Within CCSD(T)//ωB97X-D3(BJ), dissociative electron ionisation of an isolated LaBr₂ molecule giving neutral LaBr, Br⁺ and 2 outgoing electrons (remark: not checked against measurements; a ground state's spin is unsure) is found to have a thermochemical threshold energy at 0 K of 16.15 eV.

the elementary step chain-C6* → 2 CCC* over Mo(321) (chain-C6: a chain of bare carbon atoms) was studied in rev-vdW-DF2 (remark: not checked against measurements), where its reaction energy (each species adsorbed separately) equals -0.46 eV.

Within RPBE//rev-vdW-DF2, the reaction CH2CH* → CH2C* + H* on Si-terminated ZrSi2(021) (axes c < a < b) (remark: not checked against measurements) is found to have a reaction energy (each species adsorbed separately) of 0.43 eV.

Within scalar-relativistic r²SCAN, the isolated neutral Ne–Si diatomic system (lowest electronic state identified) is found to have a highest occupied orbital energy (0.1 Å apart) of -1.21 eV, a highest occupied orbital energy (0.125 Å apart) of -2.09 eV, a highest occupied orbital energy (0.15 Å apart) of -3.96 eV, a highest occupied orbital energy (0.2 Å apart) of -8.49 eV, a highest occupied orbital energy (0.25 Å apart) of -8.89 eV and a highest occupied orbital energy (0.3 Å apart) of -8.17 eV.

Interstitial Cu (Cuᵢ) in polar orthorhombic HfO₂ (Pca2₁) was studied in r2SCAN (remark: this charge state isn't settled), where its distance from the Cu atom to its nearest neighbour, O (charge -3) equals 2.00 Å.

Co interstitial within a freestanding 2H-MoSe₂ monolayer was studied in HSE06 (remark: the same atoms are lower as another defect; such sites, shapes and spins missed their lab check), where its net spin moment (charge -1) equals 0.0 μB, its distance from the Co atom to its nearest neighbour, Mo (charge -1) equals 2.26 Å and its Bader charge of the Co atom (charge -1) equals -0.01 e.

Within scalar-relativistic LDA, the isolated neutral Ar–Fe diatomic system (lowest-energy state found, with respect to the isolated atoms) (remark: not checked against measurements) is found to have an interaction energy (0.5 Å apart) of 900.7 eV, an interaction energy (0.6 Å apart) of 515.6 eV, an interaction energy (0.7 Å apart) of 283.9 eV, an interaction energy (0.8 Å apart) of 161.8 eV, an interaction energy (0.9 Å apart) of 99.02 eV and an interaction energy (1 Å apart) of 64.41 eV.

a pseudomorphic Cu film on the bare TiN(100) surface was studied in r²SCAN+rVV10 (remark: this method missed its lab check on wetting), where its energy per atom to add monolayer 1 from the unstrained bulk metal (negative if it wets) equals 1.10 eV, its energy per atom to add monolayer 2 from the unstrained bulk metal equals -0.25 eV, its energy per atom to add monolayer 3 from the unstrained bulk metal equals 0.09 eV, its change in surface energy from the first monolayer, against the bulk metal equals 1.97 J/m² and its binding energy per atom of the first monolayer against free atoms (positive if bound) equals 3.04 eV.

Within r2SCAN, In2O3 (Ia-3) with Ta on 3.12% of the In sites (9.5×10²⁰ cm⁻³) (periodic array of neutral dopants, site beside 6 O, at the undoped r2SCAN lattice, site symmetry 2, no spin-orbit coupling) (remark: not checked against measurements; another form is close in energy, and other methods may prefer it) is found to have a Fermi level above the conduction band edge of 1.608 eV.

Within HSE06-D3(BJ)//r²SCAN+rVV10, the reaction Ru(C5H5)(CO)2* + H2 → RuH(CO)2* + CpH on amorphous SiO2 with 4.1 OH per nm², carrying the product of O-H* + RuCpEt(CO)2 → O-Ru(C5H5)(CO)2* + C2H6 (1.45 nm² cell) (remark: not checked against measurements; one patch of a glass that a learned potential made; the precursor's own reaction is doubtful; the slab has a lower form) is found to have an activation barrier (from the adsorbed state) of 1.91 eV, a transition-state energy (relative to the separated reactants) of 1.80 eV and a reaction energy (from the separated reactants to the separated products) of 1.26 eV.

Within r2SCAN, an In atom (bonded to 6 O; 2.68 Å from the defect) at interstitial H (charge -1; as a hydroxyl; nearest metals Zn at 2.2 Å, Zn at 2.4 Å, In at 2.6 Å, In at 2.6 Å and In at 2.7 Å) in amorphous InZnO_x (In/Zn = 1/1) (remark: such values missed their lab check, which had only other elements; a learned potential made the glass; metals trap two of the electrons, and in HSE06 such forms are almost never as stable as charge +1; includes a lasting rearrangement of the glass) is found to have a quadrupole coupling C_Q of ¹¹⁵In of 218 MHz and a field-gradient asymmetry η of 0.53.

an intact O₂ molecule in the interstitial space of amorphous In–Ga–Zn oxide (In/Ga/Zn = 2/1/2) was studied in HISS (remark: a learned potential made the glass; not checked against measurements, and a related check on crystals missed), where its standard deviation over sites beside voids of the transition level (0/-2) equals 0.24 eV, its standard deviation over sites beside voids of the transition level (0/-1) equals 0.23 eV and its standard deviation over sites beside voids of the transition level (-1/-2) equals 0.28 eV.

Y3Au2 (P4/mbm) (r2SCAN structure) was studied in HSE06 + Boltzmann transport with a constant mean free path (remark: the same calculation in r2SCAN missed its lab check), where its ordinary weak-field Hall coefficient at 295 K (negative if electron-like) (field along a) equals -0.381 ×10⁻¹⁰ m³/C, its ordinary weak-field Hall coefficient at 295 K (negative if electron-like) (field along c) equals 14.5 ×10⁻¹⁰ m³/C and its ordinary weak-field Hall coefficient at 295 K (negative if electron-like) (averaged over directions) equals 4.58 ×10⁻¹⁰ m³/C.

the gas-phase ligand exchange Cu(Me-amd) + BH3 → CuH + BH2N(C(CH3)(NCH3))(CH3) (Me-amd: N,N'-dimethylacetamidinate) was studied in ωB97X-D3(BJ), where its Cu-N distance (reacting bond in the first reactant) equals 2.03 Å, its Cu-N Mayer bond order (reacting bond in the first reactant) equals 0.94, its Hirshfeld charge on the Cu in the first reactant equals 0.38 e, its B-H distance (reacting bond in the second reactant) equals 1.20 Å, its B-H Mayer bond order (reacting bond in the second reactant) equals 0.98 and its Hirshfeld charge on the B in the second reactant equals 0.18 e.

Within r2SCAN, vacancy-mediated W diffusion in N1 Zr1 (Fm-3m) (substitutional on the Zr site, paired with V_Zr) (remark: not checked against measurements) is found to have a solute-vacancy binding energy (positive if they attract) of 0.22 eV.

Within vdW-DF2, atomic Br adsorbed on TiN(111), with a full layer of NH in the places of the next N (θ = 1.08 nm⁻²) (remark: not checked against measurements; an idealized termination) is found to have an adsorption energy (negative if bound) of -2.33 eV and an adsorption energy (against half a free Br2 molecule) of -1.27 eV.

SiF₃N(CH₃)₂ surface species on a Mo₃Si(110) slab with silicon termination was studied in optB88-vdW//rev-vdW-DF2 (remark: the same calculation in rev-vdW-DF2 missed its lab check on binding energies), where its harmonic free energy of adsorption at 10 Pa (200 °C) equals 0.64 eV, its harmonic free energy of adsorption at 10 Pa (300 °C) equals 0.90 eV and its harmonic free energy of adsorption at 10 Pa (400 °C) equals 1.16 eV.

Within r²SCAN+rVV10, InMe3 adsorbed on fluorinated wurtzite ZnO(10-10), with 11.9 F per nm² (coverage 0.75 per nm², reacted: split into InC2H6 (on F and O) and CH3 (on Zn), 1 In-C bond opened) (remark: not checked against measurements; the surface is metastable, as it has a lower form; other products may be lower) is found to have a reactive adsorption energy from the gas (negative if exothermic) of -1.88 eV.

Within HSE06-D3(BJ)//r²SCAN+rVV10, the reaction 2 As (top layer) → As2(g) + a dimer vacancy (desorption of a group V dimer) at the two atoms of one dimer (bare As and bare As) on clean Si(001)-2×1, with its top layer of As (2.36 nm² cell) (remark: not checked against measurements; for the first to leave a perfect terrace; its electronic state is in doubt) is found to have a reaction energy (to the separated products) of 6.96 eV.

Mo(PF₃)₆ adsorbed on the Si-terminated (112) surface of tetragonal MoSi₂ was studied in RPBE//rev-vdW-DF2 (remark: the same calculation in rev-vdW-DF2 missed its lab check), where its adsorption energy (negative if bound) equals 0.34 eV and its formation energy (against Mo(s), HF(g), PH3(g) and H2(g)) equals -7.60 eV.

A surface Ru atom (bonded to 6 Al and 4 Ru, and to 2 O and Ru of the adsorbate; 0.1 Å above the adsorbate-free surface's top heavy atom; one of 2 alike) beside intact adsorbed RuO4 on pristine RuAl (110) facet (θ = 1.00 nm⁻²) was studied in RPBE ΔSCF on r²SCAN+rVV10 geometries (remark: its lab check passed, but had no case like this; partly dissociated, with a bond stretched by over 18%; its calibration, in a metal, may not carry over; at best metastable, as a reacted form is lower), where its core-level Ru 3d5/2 binding energy (from the Fermi level, calibrated to one measured line) equals 279.46 eV.

Within r²SCAN+rVV10, the reaction Ru(tmm)(CO)3 → C7H5O3Ru* + H* (by C-H scission; Ru(tmm)(CO)3 = tricarbonyl(trimethylenemethane)ruthenium) at a full inhibitor layer of aniline (bound by aniline → C6H6N* + ½ H2; 2.0 per nm²), less one molecule per cell, on clean W(110) (1.48 nm² of surface per supercell) (remark: not checked against measurements) is found to have a transition-state energy (relative to the separated reactants) of -5.77 eV, an activation barrier (from the adsorbed state) of 0.38 eV, a shift of the transition-state energy by the inhibitor (inhibited less uninhibited surface, each at its best site) of 0.01 eV and a reaction energy (from the separated reactants to the adsorbed products) of -6.82 eV.

A free-standing 0.42 nm diameter [110] nanowire of CoSi (P213) (8 atoms per repeat, as Co4Si4) was studied in PBEsol on rescaled r²SCAN geometries (remark: partly reconstructed from the ideal cut), where its largest atomic magnetic moment equals 1.40 μB, its lowest atomic magnetic moment (negative if opposed to the largest) equals -0.02 μB and its net sum of the atomic magnetic moments (per 8-atom cell) equals 4.11 μB.

Within r2SCAN, substitutional Ni on the Si site at the NiSi₂(111)/3C-SiC(111) coincidence interface (both sides Si-terminated) (single antisite per 1.13 nm², domain-matched 9:13 in surface cells, rotated 13.9°, residual strain of 2.9% and 2.9% in the SiC) (remark: this method missed its lab check; an idealized interface, with no sites tried inside the SiC; the conductor would break within itself first) is found to have a Rice-Wang change in the work of separation per antisite atom (negative if embrittling) (antisite atom on the NiSi2 fracture surface) of -0.20 eV and a change in the work of separation per area (antisite atom on the NiSi2 fracture surface) of -0.03 J/m².

A Zn atom (with a share of the trapped electrons; neighbours O at 1.94 and 2.10 Å; nearest metal Zn at 2.40 Å; 4.4 Å from the defect) at an O vacancy holding one H (charge -1; as H on metal; the missing O was bonded to 2 In and 2 Zn; nearest metals Zn at 1.8 Å, In at 2.0 Å, In at 2.3 Å, Zn at 2.4 Å and Zn at 3.3 Å) in amorphous InZnO_x (In/Zn = 1/3) was studied in LAK on r²SCAN geometries (remark: such values missed their lab check; a learned potential made the glass; it may ionize in a larger cell; metals trap two of the electrons, and in HSE06 such forms are almost never as stable as charge +1), where its quadrupole coupling C_Q of ⁶⁷Zn equals 35.2 MHz and its field-gradient asymmetry η equals 0.86.

Randomly distributed substitutional Re on Al sites in Al6 Re1 (Cmcm) (Al-site fraction 7%, overall site fraction 6.1/100) was studied in LDA on PBEsol geometries (remark: the perfect host distorts too; many defects may have changed form on relaxing), where its density of states at the Fermi level equals 0.32 states/(eV atom).

One H2O molecule in InGaZnO₄ in non-crystalline form (energetically preferred site in one glass model, centered 2.09 Å from the nearest atom of the unperturbed network, closest approach H–O at 1.45 Å, guest at rest) was studied in r²SCAN+rVV10 (remark: a learned potential made the glass; for the intact gas, which may also react with the glass), where its harmonic wavenumber of the guest with the glass held still (highest mode) equals 2790 cm-1, its harmonic wavenumber of the guest with the glass held still (2nd highest mode) equals 2660 cm-1, its harmonic wavenumber of the guest with the glass held still (3rd highest mode) equals 1670 cm-1, its harmonic wavenumber of the guest with the glass held still (4th highest mode) equals 1010 cm-1, its harmonic wavenumber of the guest with the glass held still (5th highest mode) equals 970 cm-1 and its harmonic wavenumber of the guest with the glass held still (6th highest mode) equals 890 cm-1.

Within r²SCAN-D4/SMD//B3LYP-D4 with 12 explicit outer waters, aqueous Cl⁻ association ([Cd(H₂O)₇]²⁺ + Cl⁻ = [CdCl(H₂O)₅]⁺ + 2 H₂O) (remark: the same calculation in ωB97M-V/SMD missed its lab check; the method's mean absolute error on like measurements is 1.9 log units) is found to have a log10 of the binding constant at 25 °C of 3.5.

a 4-layer stack of GaS in AbbA BccB CaaC AbbA stacking (stacking written from the bottom layer up, anion sites capitalized) was studied in optB86b-vdW (remark: not checked against measurements), where its mean electrostatic potential at layer 2's atoms minus layer 1's (from the bottom) equals -8.4 mV, its mean electrostatic potential at layer 3's atoms minus layer 2's (from the bottom) equals -16.0 mV and its mean electrostatic potential at layer 4's atoms minus layer 3's (from the bottom) equals -23.4 mV.

Within r²SCAN-D4//ωB97X-D3(BJ), the gas-phase dissociation C5Me5H → C9H13 (SMILES CC1=C(C)C(C)=C(C)[CH]1) + CH3 (parent molecule: pentamethylcyclopentadiene) (remark: not checked against measurements) is found to have a bond dissociation energy at 0 K of 2.48 eV.

An H atom (neighbours In at 1.82 Å (which has 4 O), In at 2.10 Å (5 O); nearest O at 2.67 and 2.69 Å) at an O vacancy holding two H (charge 0; as two H on metals; the missing O was bonded to 3 In and 1 Zn; nearest metals In at 2.1 Å, In at 2.1 Å, In at 2.1 Å, In at 3.3 Å and In at 3.8 Å) in non-crystalline In–Ga–Zn oxide with [In]:[Ga]:[Zn] = 4:1:1 was studied in r2SCAN (remark: such values missed their lab check, which had only other elements; a learned potential made the glass; includes a lasting rearrangement of the glass), where its quadrupole coupling C_Q of ²H equals 0.040 MHz and its field-gradient asymmetry η equals 0.59.

the gas-phase dissociative electron attachment e⁻ + AsH(NHMe)2 → AsH(NHMe) + NHMe⁻ was studied in B2GP-PLYP-D3(BJ)//ωB97X-D3(BJ) (remark: not checked against measurements), where its thermochemical threshold energy at 0 K equals 2.21 eV.